Crystal, Symmetry, Case, Functional, Remark, Result
Si5GeC4, Cm, -, GGA-PBEsol, -, density of states within about 0.4 eV of the Fermi level 0.173 states/eV per atom
Mo3NbS8, P-6m2, "point defect P_S (site 4 of 4), 12.5% P-doped", r2SCAN+D3(BJ), doubtful, density of states within about 0.4 eV of the Fermi level 0.364 states/eV per atom
CsAgF3, I4/mcm, -, r²SCAN, -, density of states within about 0.4 eV of the Fermi level 0.251 states/eV per atom
Ti2CN, R-3m, "neutral C interstitial, 28-atom cell", WC, -, density of states within about 0.4 eV of the Fermi level 0.314 states/eV per atom
alpha-Ta2C, P-3m1, -, GGA-PBEsol, -, density of states within about 0.4 eV of the Fermi level 0.275 states/eV per atom
GeSi7, R3, -, MS2, -, density of states within about 0.4 eV of the Fermi level 0.069 states/eV per atom
TaFePtNi, P4mm, "Pd substituting for Pt, 12.5% Pd", GGA-PBE, -, density of states within about 0.4 eV of the Fermi level 0.949 states/eV per atom; spin polarisation near the Fermi level -38.32 %; net spin moment of the cell 27.23 μB; largest spin moment on one atom 2.914 μB
Ca2SnGe2, P4/mbm, "point defect Sb_Ge, 12.5% Sb-doped", rev-vdW-DF2, -, density of states within about 0.4 eV of the Fermi level 0.382 states/eV per atom
C15 CaPd2, Fd-3m, "point defect Hf_Ca, 12.5% Hf-doped", GGA-PBEsol, -, density of states within about 0.4 eV of the Fermi level 0.556 states/eV per atom
Cu3Se2, Cmm2, -, r²SCAN, -, density of states within about 0.4 eV of the Fermi level 0.470 states/eV per atom
Hf3TiN4, Cm, -, GGA-PBE, -, density of states within about 0.4 eV of the Fermi level 0.292 states/eV per atom
α-ThSi2-type LaSi2, I41/amd, -, revPBE, -, density of states within about 0.4 eV of the Fermi level 0.488 states/eV per atom
Al3In, I4/mmm, "point defect In_Al^× (site 1 of 2), supercell of 36 atoms", GGA-PBEsol, -, density of states within about 0.4 eV of the Fermi level 0.455 states/eV per atom
NbSiC2, P3m1, "point defect P_Si (site 1 of 3), site fraction 1/9", GGA-PBE, -, density of states within about 0.4 eV of the Fermi level 0.379 states/eV per atom
IrPtGe2, Pmn21, -, LDA, -, density of states within about 0.4 eV of the Fermi level 0.183 states/eV per atom
Ag, Fm-3m, -, revPBE, -, density of states within about 0.4 eV of the Fermi level 0.278 states/eV per atom
Ti3Co3Ge2Si, P3, "point defect Co_Ti^×, supercell of 27 atoms", vdW-DF-cx, "doubtful: the average over energy may be far from the value at the Fermi level itself, and can even change the other way", density of states within about 0.4 eV of the Fermi level 0.791 states/eV per atom
In4NSb3, P-4m2, -, LDA, -, density of states within about 0.4 eV of the Fermi level 0.224 states/eV per atom
SnC, P3m1, "point defect O_C (site 1 of 3), site fraction 1/12", GGA-PBE, -, density of states within about 0.4 eV of the Fermi level 0.131 states/eV per atom
δ-TiH2, -, "point defect F_H, site fraction 1/16", GGA-PBEsol, -, density of states within about 0.4 eV of the Fermi level 0.529 states/eV per atom
BaPtSi3, I4mm, "point defect Ca_Ba, site fraction 1/5", GGA-PBEsol, -, density of states within about 0.4 eV of the Fermi level 0.315 states/eV per atom
Cu3PdN, Pm-3m, -, GGA-PBEsol, -, density of states within about 0.4 eV of the Fermi level 0.142 states/eV per atom
YTaW4, F-43m, -, r²SCAN, -, density of states within about 0.4 eV of the Fermi level 0.416 states/eV per atom
silver subfluoride (Ag2F), P-3m1, "H substituting for F, 25% H", LAK, doubtful, density of states within about 0.4 eV of the Fermi level 0.131 states/eV per atom